DFT results

Mo4S7Te (space group P3m1); HSE06+D3(BJ); calculated largest energy gap near the Fermi level: 0.533 eV; calculated energy of the lowest unoccupied state relative to the highest occupied state: 0.533 eV
Mn2Co21B6 (space group Fm-3m), Ni substituting for Co (3-fold site), 1 in 21; DFT (PBEsol); substitution energy E_sub: -0.08 eV
ZrNb3C3 (space group R3m); HSE06 hybrid DFT; calculated bandgap energy: 0.00 eV
BaPd2PSb (space group I4/mmm), neutral Ba vacancy, 30-atom cell, from the pure elements; OFR2 (remark: doubtful: it includes the strain energy of another functional's geometry); formation energy: 4.47 eV
Zr3RuO(110) slab (space group Cmcm), 9.4 Å thick film; DFT (PBEsol); electron work function: 3.32 eV
PbZnS2 (space group P3m1), Cl substitutional on S (site 4 of 4), substituted fraction x = 1/16; r²SCAN+rVV10 (remark: doubtful); net μ_spin per cell: 0.986 Bohr magnetons; largest atomic spin magnetic moment: 0.149 Bohr magnetons
Sc6InAl5 (space group C2/m), Cd substitutional on Al (site 3 of 3), substituted fraction x = 1/10; HSE12s; density of states within about 0.4 eV of the Fermi energy: 0.402 states/eV per atom
CaAu2AgAl2(10-10) slab (space group P-3m1), 7.7 Å thick film; TM; calculated bandgap energy: 0.00 eV
Sr3MgC8 (space group Cm); DFT-LDA (remark: doubtful: it includes the strain energy of another functional's geometry); energy relative to the composition-weighted average of MgC2 and SrC2 in their C2/m forms: 42.98 meV per atom
C40 VSi2; r2SCAN meta-GGA; lattice constant a: 4.534 Å; length of lattice vector c: 6.322 Å; mass per unit volume: 4.741 g/cm^3; ⟨dNN⟩: 2.472 Å; average nearest-neighbor distance around Si (CN = 10): 2.561 Å [lab value: a = 4.573 Å (hexagonal), density = 4.71 g/cm³ (C40, calculated from X-ray cell)]
La2RhSe (space group R-3m); r2SCAN meta-GGA; lattice constant a: 4.183 Å; length of lattice vector c: 22.00 Å
ordered W0.6Mo0.4(010) slab (space group Fmmm), 8.9 Å thick film; r²SCAN+rVV10 (remark: doubtful); density of states within about 0.2 eV of the Fermi energy: 0.781 states/eV per atom
Mo2VSe2Te4 (space group P3m1), Sb substituting for Se (site 1 of 2), 1 in 8; PBEsol+DMFT; max. long-lived d moment (PM state): 0.717 Bohr magnetons; largest instantaneous d-shell moment m_inst: 1.991 Bohr magnetons
CuAg3Hg2Si2S8 (space group P1); GW (G0W0@PBE); calculated bandgap energy: 1.18 eV
Ti2MoAl(110) slab (space group P4/mmm), 11.4 Å thick film; HSEsol+SOC; calculated bandgap energy: 0.00 eV
Na2TeO3 (space group P21/c), N substitutional on O (site 3 of 3), substituted fraction x = 1/24; r²SCAN+rVV10; net μ_spin per cell: 1 Bohr magnetons; largest atomic spin magnetic moment: 0.657 Bohr magnetons
TiO2-II (space group Pbcn), Cu substitutional on Ti, Cu doping level: 12.5%; DFT (PBEsol); net μ_spin per cell: 1 Bohr magnetons; largest atomic spin magnetic moment: 0.423 Bohr magnetons
Nb4AlC2P (space group P-6m2); HSEsol; density of states within about 0.4 eV of the Fermi energy: 0.299 states/eV per atom
PtNi2, (010) slab, ~11 Å thick, outermost Ni replaced by Fe; r2SCAN meta-GGA; electron work function: 5.09 eV
CaLaNi4Ge2(11-20) slab (space group P-6m2), 6.1 Å thick film; PET-OMat-S (machine-learned potential); surface energy: 1.17 J/m^2
NaPb2O6I (space group P21/c), Se substitutional on O (site 1 of 3), substituted fraction x = 1/24; r2SCAN meta-GGA; substitution energy E_sub: 3.12 eV
Hf2Nb2CN2 (space group Imm2), (010) surface, 11.1 Å film; vdW-DF3-opt1 (remark: doubtful: it includes the strain energy of another functional's geometry); surface energy: 1.99 J/m^2
YMn2Ge2 (space group I4/mmm); HSE06 hybrid DFT (remark: doubtful: it includes the strain energy of another functional's geometry); E_f: -0.34 eV per atom
ordered Sn0.4Ge0.6 (space group Cm); DFT (PBEsol); density of states within about 0.4 eV of the Fermi energy: 0.109 states/eV per atom